Simulation summary

Q: What does HSE06 give for Mg2ZnS2Se (space group Cmc21)?
A: The formation energy from the elements is -1.32 eV per atom.

Q: What does LDA give for MgTaNi2 (space group Fm-3m)?
A: The formation energy from the elements is -0.17 eV per atom.